We ran HISS on an O vacancy near the interface of amorphous ZrO2 on amorphous Al2O3 (3.0 Å into the amorphous Al2O3 from interface 1, at a site bonded to 3 Al) (remark: one site in one model; the glass itself may hold the carrier; not converged with the cell's size; a lower structure may be missing; the same calculation in HSE06 missed its lab check) and found that its (+2/0) charge transition level above the VBM of amorphous ZrO2 is 5.07 eV.
When the gas-phase ligand exchange Ir(acac)(CO)2 + AlH3 → IrH(CO)2 + AlH2(acac) (acac: acetylacetonate) is calculated with r²SCAN-D4//ωB97X-D3(BJ) (remark: not checked against measurements; part of the path wasn't followed, so the barrier may be higher), the ΔH_TS (298 K, singlet, step 2 of 2, vs. separated reactants) is -134.1 kJ/mol.
We ran rev-vdW-DF2//r²SCAN+rVV10 on SiCl4 on hydroxylated wz-ZnO(10-10) (3.0 terminal OH, 3.0 bridging OH, 3.0 H2O per nm²) (adsorbed without dissociation, 0.75/nm²) (remark: not checked against measurements; partly dissociated, with a bond stretched by over 18%; at best metastable, as a reacted form is lower in r2SCAN+rVV10; a bond of the surface opens) and found that its E_ads (negative for stable adsorption) is -0.37 eV.
When low-density amorphous InGaZnO4 (5.53 g/cm³) with one O atom replaced by F (O position with first-shell Zn at 1.84, 1.87 Å and In at 2.11 Å in the undefected host, E_F at the CB minimum, (1/2)F2 and (1/2)O2 as energy references) is calculated with DD-PBE0 (remark: a learned potential made the glass; not checked against measurements; one site in one model; may include the glass's own relaxation; the ion has left its site, so it's more like an interstitial near a neutral vacancy), the ΔE_f (charge -1) is -0.53 eV.
We ran PBEsol on the (5 4 -1) surface of Ta (space group Im-3m) (unreconstructed, vicinal to (110)) (remark: not checked against measurements) and found that its E_surf is 2.78 J/m^2.
We ran binary-encounter-Bethe (BEB) theory on Hartree-Fock orbitals with an ωB97M-V threshold on gaseous MoCl5 (name: molybdenum pentachloride) (remark: not checked against measurements; its ionization threshold is unsure; Hartree-Fock's electronic state may differ from DFT's) and found that its electron-impact total ionization cross section (TICS) at 70 eV is 18.4 Å², its electron-impact total ionization cross section (TICS) at 100 eV is 17.8 Å², its electron-impact total ionization cross section (TICS) at 200 eV is 14.1 Å², its electron-impact total ionization cross section (TICS) at 500 eV is 8.18 Å² and its electron-impact total ionization cross section (TICS) at 1000 eV is 4.94 Å².
We ran r²SCAN on r²SCAN+rVV10 geometries on a C atom (in C4H10Ga; bonded to 2 H, C and Ga; one of 2 alike) of reacted GaEt3 (split into C4H10ClGa (with Cl from the slab, with no bond to the surface) and C2H5 (on Si)) on chlorine-passivated Si(100)-2×1 surface with a single Cl on every dimer atom (surface coverage 0.85 nm⁻²) (remark: other products may be lower) and found that its initial-state Bader charge of C (no core hole) is -0.39 e, its Q_Bader of C (final state, incl. core-hole charge) is -1.19 e and its adsorbate Bader electron gain in the core-hole state (overstates charge transfer) is 0.16.
We ran HSE06 on CrB4 (space group Immm) (r2SCAN-optimized geometry with lattice parameters a < b < c) (remark: the lattice has imaginary phonons at 295 K in one or more functionals) and found that its Fermi velocity averaged over the Fermi surface is 5.23 ×10⁵ m/s.
When the reaction C6H6O3P* + H* → C6H6 + HO3P* at a full inhibitor layer of phenylphosphonic acid (bound by PhPO3H2 + OH* → PC6H6O3* + H2O; 3.6 per nm²) on amorphous Al2O3 with 7.2 OH per nm² (1.11 nm² cell) is calculated with r²SCAN+rVV10 (remark: one patch of a glass that a learned potential made; the slab has a lower form), the q_Bader of the reacting O atom at the transition state is -1.50 e, the q_Bader of the reacting H atom at the transition state is 0.49 e, the q_Bader of the reacting P atom at the transition state is 3.64 e and the q_Bader of the reacting C atom at the transition state is -0.45 e.
When the Pd_{Hf} defect in monoclinic HfO2 (using elemental reference phases for the atomic chemical potentials) is calculated with rev-vdW-DF2 with HSE06 band edges (remark: not checked against measurements), the formation energy (E_F = E_g/2) is 10.11 eV and the most stable charge state with the Fermi level at midgap is -2 e.
When the reaction pyridine → C5H5N(H)* (in which the surface's O-H bond parts, with what it took from the surface in brackets) on W native oxide, modeled as a-WO3 with 4.1 OH/nm² (in-plane cell area 1.46 nm²) is calculated with HSE06-D3(BJ)//r²SCAN+rVV10 (remark: not checked against measurements; one patch of a glass that a learned potential made), the reaction energy to the adsorbed products, relative to the separated reactants is -1.48 eV.
We ran B2GP-PLYP-D3(BJ)//ωB97X-D3(BJ) on the gas-phase dissociation AsEt2 → AsEt + C2H5 (remark: not checked against measurements) and found that its bond strength (BDE, 0 K) is 2.37 eV.
When hexanethiol adsorbed on SiOCH model surface of methylated a-SiO2 (2.8 Si-CH3/nm², 1.4 OH/nm²) (in-plane cell area 1.45 nm²) is calculated with r²SCAN+rVV10 (remark: one patch of a glass that a learned potential made; the slab may have a lower form), the shift in the slab cell's dipole moment caused by adsorption (positive end towards vacuum counted as positive) is -0.12 e Å, the ZPE correction to E_ads is 0.03 eV and the entropy change on adsorption (harmonic approximation, 250 °C, 1 bar) is -184 J/(mol K).
When one H2 molecule in a-TiSi2O6 (saddle point at the diffusion bottleneck in one simulation cell, ring of 3 Ti + 3 Si + 6 O, center 2.16 Å from the nearest unperturbed host atom, closest contact d(H–O) = 2.19 Å) is calculated with r²SCAN+rVV10 (remark: a learned potential made the glass), the highest harmonic frequency of the guest (host atoms fixed) is 4460 cm^-1, the 2nd highest harmonic vibrational wavenumber of the guest in the rigid glass is 690 cm^-1, the rigid-host harmonic frequency ω of guest mode 3 (in descending order of frequency) is 600 cm^-1, the ω_harm of the guest (4th highest mode, fixed host) is 410 cm^-1 and the ω_harm of the guest (5th highest mode, fixed host) is 190 cm^-1.
We ran ωB97M-V//PBE0-D3(BJ) on the gas-phase reaction SiF3(NHMe) → SiHF3 + HN=CH2 (remark: not checked against measurements) and found that its reaction enthalpy change, ΔH_rxn (298 K) is 184.3 kJ/mol, its reaction Gibbs free energy at 298 K and 1 bar is 141 kJ/mol, its reaction Gibbs free energy at 500 K and 1 bar is 111 kJ/mol and its reaction Gibbs free energy at 700 K and 1 bar is 82 kJ/mol.
We ran r²SCAN-D4//ωB97X-D3(BJ) on gaseous RhCp(chd) (name: (1,3-cyclohexadiene)(cyclopentadienyl)rhodium) (remark: not checked against measurements) and found that its vertical ionisation energy (VIE) is 7.02 eV and its adiabatic ionization energy (AIE) is 6.53 eV.